Calculated properties

crystal & symmetry & case & theory & result \\
\hline
Al (aluminum) & Fm$\bar{3}$m & copper atoms randomly occupying aluminum lattice sites, N$_{defects}$/N$_{sites}$ = 5.8/100 & GGA-PBEsol & typical Cu–Cu nearest-neighbor distance 3.64 Å; typical nearest-neighbor distance from Cu to Al 2.73 Å; typical Al–Al nearest-neighbor distance 2.78 Å \\
NiSi$_2$ (nickel disilicide) & Fm$\bar{3}$m & copper atoms randomly occupying silicon lattice sites, 18% of Si sites, equivalent to 12.1 per 100 total lattice sites & GGA-PBEsol & typical Cu–Cu nearest-neighbor distance 2.75 Å; typical nearest-neighbor distance from Cu to Ni 2.39 Å; typical nearest-neighbor distance from Cu to Si 2.55 Å; typical Ni–Ni nearest-neighbor distance 3.64 Å; typical nearest-neighbor distance from Ni to Si 2.26 Å; typical Si–Si nearest-neighbor distance 2.66 Å \\